Computed values

According to PET-OMAD-S (machine-learned potential), Ca4GeTe5 (I4) has an atomic volume of 30.4 Å3/atom.

According to r2SCAN+D3(BJ), H6SeSBr2 (R3m) (remark: doubtful: it relaxed to a cell whose proportions differ from the given one's by over 8%) has a harmonic mean of the directional hole effective masses of 0.811 m_0, a Hill-averaged shear modulus GH of 8.39 GPa, a modulus of elasticity (Hill average) of 21.72 GPa, a C11 of 40.71 GPa, a C12 of 15.99 GPa and a C13 of 13.09 GPa.

According to DFT (r2SCAN), the (10-11) surface plane of Ir2RuY4 (#166) (8.1 Å film) has a N(E) within ~0.2 eV of EF of 0.573 states/eV per atom.

At the DFT (PBEsol) level, Pb substituting for Al in Hf2Ni4ZnAl (P-3m1) (1 in 4) shows a lattice parameter a of 4.079 Å, a lattice constant c of 7.886 Å, an average of the 6 shortest interatomic distances from the doping site of 2.551 Å and a change in cell volume per atom of 1.901 %.

At the hybrid DFT (HSE06) level, the (11-20) surface of SrPdSb (P-6m2) (11.3 Å film) shows a N(E) within ~0.2 eV of EF of 0.454 states/eV per atom.

At the DFT (LDA) level, the (001) surface plane of RuTiO4 (#14) (4.9 Å film) shows a N(E) within ~0.2 eV of EF of 0.430 states/eV per atom.

At the DFT (PBEsol) level, TaCoBaO5 (#15) shows an atomic volume of 14.3 Å3/atom.

According to DFT (PBEsol), the (001) surface plane of CmAs (#225) (14.5 Å film) has a magnetic moment of 3.49 Bohr magnetons per atom.

At the DFT (PBEsol) level, the (100) surface plane of ordered Ga0.6Al0.4As (#119) (4.0 Å film) shows an electron affinity χ of 3.80 eV.

According to DFT (LDA), the (101) surface plane of ordered Sn0.2Ge0.8 (#88) (9.9 Å film, hydrogen-capped) has a calculated E_gap of 0.95 eV.

At the DFT (PBEsol) level, Pt2Rh3Cr (#8) shows an average distance d_avg from Rh to the 12 nearest atoms of 2.682 Å and an average distance d_avg from Pt to the 12 nearest atoms of 2.713 Å.

According to HSEsol, a thin (100)-oriented layer of SnInPd2Sr (about 9 Å thick (on the ordered crystal's own axes)) has a calculated E_gap of 0.00 eV.